[RPBE] cluster of 5 Al atoms on Ag(111), most stable configuration found, no reaction with the surface (remark: the same calculation in r2SCAN+rVV10 missed its lab check): binding energy per atom against isolated adatoms (positive if bound) = 0.69 eV, energy to detach one atom as an isolated adatom = 1.06 eV, energy per atom relative to the bulk metal = 0.44 eV, binding energy per atom against free atoms (positive if bound) = 2.72 eV, energy to split into adsorbed clusters of 3 and 2 atoms = 1.38 eV
[LAK on r2SCAN geometries] a-In–Ga–Zn–O with cation ratio In:Ga:Zn = 2:1:3, In atom (neighbours O at 2.08, 2.10, 2.14, 2.19 and 2.20 Å; nearest metal In at 3.13 Å; 2.27 Å from the defect) at an O vacancy (charge +1; the missing O was bonded to 2 In and 1 Zn; nearest metals In at 2.1 Å, In at 2.3 Å, Zn at 2.3 Å, In at 3.0 Å and In at 3.2 Å) (remark: not checked against measurements; a learned potential made the glass; the isotropic part lacks core polarization; this form is never the stable one in HSE06): isotropic ¹¹⁵In hyperfine coupling = 21.8 MHz, principal ¹¹⁵In hyperfine value (smallest in size) = 13.1 MHz, principal ¹¹⁵In hyperfine value (middle in size) = 14.6 MHz, principal ¹¹⁵In hyperfine value (largest in size) = 37.8 MHz
[r2SCAN (VASP)] Al₃Sc [Pm3̄m], Ge_Al at the (111) CTB, twin and matrix are mirror images (remark: not checked against measurements; no larger than its uncertainty): change in the fault energy per 1% of sites (of the Al sites, estimated for a dilute random solution) = -0.4 mJ/m²
[r2SCAN meta-GGA] N_O in a-InGaZnO₄, original site bonds O–Ga 1.82 Å, O–Zn 2.01 Å, O–In 2.11 Å, EF = E_CBM, chemical potentials from ½N₂ and ½O₂ (remark: a learned potential made the glass; not checked against measurements, and a related check on crystals missed; one site in one model): formation energy (charge +1) = 5.20 eV, formation energy (charge -1) = 3.64 eV
[LC-ωPBE-D3(BJ)/SMD//B3LYP-D4] hydrolysis of the Si–N bond in the silicon nitride cluster model Si(NH₂)₂F-N(SiH₃)₂ by water in aqueous solution, model with 3 extra explicit waters, reacting associatively in pure water (remark: this method missed its lab check; the change with temperature is unreliable; probably overstates the barrier, as another protonated group would leave first; ωB97M-V's Si-N barriers are far below those from measured etch rates): log10 of the Eyring rate per bond in s⁻¹ (80 °C, in pure water) = 1.8, log10 of the Eyring rate per bond in s⁻¹ (160 °C, in pure water) = 1.7
[HSE06 hybrid DFT] interstitial O near the amorphous-SiO₂-on-amorphous-InGaZnO₄ interface (model 2), at a depth of 1.1 Å in amorphous InGaZnO₄ from interface 2, first shell of 2 In + 1 Zn for defect charge +2 and 2 In + 1 Zn for -2 (remark: one site in one model; the defect moves or rebonds away from this site; this method missed its lab check; includes rebonding): vertical level above valence band of amorphous InGaZnO4 (charge +1 to 0) = 2.90 eV, relaxation energy after the vertical transition (charge +1 to 0) = 1.71 eV, mass-weighted displacement ΔQ between the charge states (+1/0) = 7.0 amu^½ Å
[rev-vdW-DF2//r2SCAN+rVV10] bare Mo(110) slab, reaction Hf(NMe2)4 → Hf(NMe2)3* + NMe2* (Hf(NMe2)4 = tetrakis(dimethylamido)hafnium) at a full inhibitor layer of pyridine (bound by pyridine → C5H4N* + ½ H2; 4.6 per nm²), A = 1.54 nm² per cell (remark: not checked against measurements; a higher saddle may lie on the way): transition-state energy (relative to the separated reactants) = 3.26 eV, activation barrier (from the adsorbed state) = 3.85 eV, shift of the transition-state energy by the inhibitor (inhibited less uninhibited surface, each at its best site) = 6.00 eV
[r2SCAN-D4/SMD//B3LYP-D4] the aqueous cleavage of the Si-N bond of Si(NHSiH3)(OSiH3)(OH)-NHSiH3 (a cluster model of silicon oxynitride) by F⁻, 3 further explicit waters, etchant at 1 mol/L, associative path (remark: this method missed its lab check): Gibbs energy of the product complex relative to the separated reactants (25 °C) = -6.1 kJ/mol
[transition-state theory on ωB97M-V//PBE0-D3(BJ)] gas-phase reaction HfCl3(NMe2) → HfHCl3 + MeN=CH2 (remark: not checked against measurements; the saddle lies below the separated products): log10 of the high-pressure rate constant in s⁻¹ (200 °C) = -7.7, log10 of the high-pressure rate constant in s⁻¹ (300 °C) = -4.1, log10 of the high-pressure rate constant in s⁻¹ (400 °C) = -1.5
[GGA-PBEsol] interstitial F at the RuAl(110)/N-terminated TiN(111) interface, 1 solute per 1.64 nm², 13:21 surface unit cell match, twist angle 11.3°, TiN strain 1.7% and -1.2% (remark: the same calculation in r2SCAN missed its lab check; an idealized interface, with no sites tried inside the TiN; a lower, rearranged form isn't counted): Rice-Wang change in the work of separation per solute atom (negative if embrittling) (solute on the TiN fracture surface) = -2.61 eV
[LAK on r2SCAN geometries] a-In–Ga–Zn–O with cation ratio In:Ga:Zn = 2:2:1, In atom (bonded to 6 O at 2.01 to 2.57 Å), sample 7, generated by quenching, no defect introduced (remark: such values missed their lab check, which had only other elements; a learned potential made the glass): quadrupole coupling C_Q of ¹¹⁵In = -375 MHz
[HSE06 hybrid DFT] peroxide state of self-trapped holes (charge +2) in amorphous In-Ga oxide with cation ratio In:Ga = 1:5, in the few-Å vicinity of a VBM O atom, initially threefold coordinated by Ga (1.84, 1.89, 1.95 Å) (remark: a learned potential made the glass; not checked against measurements, and a related check on crystals missed; one site in one model): transition level below conduction band (+2/0) = 2.00 eV, transition level above valence band (+2/0) = 1.14 eV
[DD-PBE0 on r2SCAN geometries] an extra La atom in amorphous Al2O3, charge +1, Fermi level at mid-gap, mean over cells' lowest sites (remark: not checked against measurements; a learned potential made the glass): solution energy (against a free La atom) = -5.30 eV
[r2SCAN on HSE06 geometries] anatase TiO₂ [I4₁/amd], Cu_Ti center, charge -1, spin 1, about D2d symmetry, nucleus: Ti with 6 O at 1.90 to 2.01 Å, 3.01 Å from the atom with the most spin, mean of 4 alike (remark: not checked against measurements): quadrupole coupling eQVzz/h of ⁴⁷Ti = -6.88 MHz
[GGA-PBEsol] monoclinic ZrO₂ (P21/c) alloyed with Ce at 6.25% of the metal sites, on a (111) polar-phase template at +3% epitaxial strain, in its own energetically favored orientation, one Zr₃₀Ce₂O₆₄ quasirandom configuration (remark: not checked against measurements): mean static permittivity (at fixed strain) = 23.5, static permittivity normal to the film (at fixed strain, with its long axis at about 55° to the film's normal, its twofold axis at about 55° to the film's normal and the normal within its obtuse angle) = 23.6, mean optical permittivity = 5.61, lowest principal static permittivity (at fixed strain) = 19.4, middle principal static permittivity (at fixed strain) = 24.6, highest principal static permittivity (at fixed strain) = 26.5
[B2GP-PLYP-D3(BJ)//ωB97X-D3(BJ)] gas-phase dissociative ionization e⁻ + Zn(NMe2)2 → Zn(NMe2) + NMe2⁺ + 2 e⁻ (remark: not checked against measurements; a ground state's spin is unsure; the ion is taken intact, though it has a lower isomer): thermochemical threshold energy at 0 K = 11.79 eV